PdSe2 (Pa-3), Zn substituting for Pd, 1 in 8 by PET-OMAD-S (machine-learned potential) → substitution energy 0.19 eV
hexagonal GaTe, Zn substituting for Te, substitution level 1/16 by HSE06+D3(BJ) (remark: doubtful: it includes the strain energy of another functional's geometry) → substitution energy 2.93 eV